ZrSe2S [P21/m], (10-3) surface | r2SCAN+rVV10 | surface energy: 0.29 J/m2
MnFeCo6 [Amm2], (100) surface | DFT-r2SCAN | surface energy: 2.44 J/m2
hafnon (HfSiO4), (100) surface | DFT-r2SCAN | surface energy: 1.16 J/m2
Ca2HoZn3 [P4/mmm], (110) surface | DFT-r2SCAN | surface energy: 0.89 J/m2
L10 NiPt [P4/mmm], (001) surface | r2SCAN+rVV10 | surface energy: 2.77 J/m2
TaDyO4 [P2/c], (11-1) surface | DFT-r2SCAN | surface energy: 0.99 J/m2
RhCd6O8 [Fm-3m], (111) surface | DFT-r2SCAN | surface energy: 1.16 J/m2
Ba3Cr2S6 [R-3c], (01-12) surface | DFT-r2SCAN (remark: may be polar) | surface energy: 0.65 J/m2
1T-MoS2 [P-3m1], (10-11) surface | r2SCAN+rVV10 (remark: perhaps lowered by a distortion) | surface energy: 0.35 J/m2
cubic WMgPb2O6, (210) surface | DFT-r2SCAN | surface energy: 0.79 J/m2
rorisite (CaClF) [P4/nmm], (001) surface | DFT-r2SCAN | surface energy: 0.15 J/m2
Ni6SiAs [P4/mmm], (001) surface, no spin | DFT-r2SCAN | surface energy: 1.74 J/m2
Bi3In5 [I4/mcm], (101) surface | DFT (LDA) (remark: perhaps lowered by a distortion) | surface energy: 0.48 J/m2
Ga2Y4O [P21/m], (11-1) surface | DFT-PBEsol | surface energy: 1.16 J/m2
Bi3Ga4As [P-43m], (331) surface | r2SCAN+rVV10 | surface energy: 0.64 J/m2
IrSc3Si3 [Pnma], (103) surface | DFT-r2SCAN | surface energy: 1.71 J/m2
dhcp Pr [P63/mmc], (20-23) surface | DFT-r2SCAN | surface energy: 0.86 J/m2
InGd3O6 [R-3], (21-34) surface | DFT-r2SCAN | surface energy: 1.24 J/m2
trigonal Ti2C [R-3m], (0001) surface | DFT-r2SCAN | surface energy: 1.97 J/m2
Sc4Rb2O7 [P-31m], (11-20) surface | DFT-r2SCAN | surface energy: 0.92 J/m2
Ag3SbTe3 [R-3], (11-20) surface | r2SCAN+rVV10 | surface energy: 0.38 J/m2
Cd11Na3 [Immm], (123) surface | r2SCAN+rVV10 (remark: perhaps lowered by a distortion) | surface energy: 0.63 J/m2
HfSe [P-6m2], (10-10) surface | r2SCAN+rVV10 | surface energy: 1.81 J/m2
Au3Ni [P4/mmm], (101) surface | r2SCAN+rVV10 | surface energy: 1.52 J/m2
CaFeOSe [Pnma], (012) surface | DFT-r2SCAN | surface energy: 0.56 J/m2
Zr2MnSe4 [C2/m], (001) surface | DFT-r2SCAN | surface energy: 0.38 J/m2
AgCd2InS4 [Cm], (001) surface | r2SCAN+rVV10 (remark: may be polar) | surface energy: 0.63 J/m2
hexagonal TaSi2, (10-12) surface | r2SCAN+rVV10 | surface energy: 2.54 J/m2
Al10Ru2La [Cmcm], (001) surface | DFT-r2SCAN | surface energy: 1.37 J/m2
Nb6Sr14O29 [P1], (102) surface | r2SCAN+rVV10 (remark: perhaps lowered by a distortion) | surface energy: 1.04 J/m2
Sc4CoPt [I422], (111) surface | DFT-r2SCAN | surface energy: 1.40 J/m2
RuNbSb half-Heusler, (210) surface | DFT-r2SCAN | surface energy: 2.16 J/m2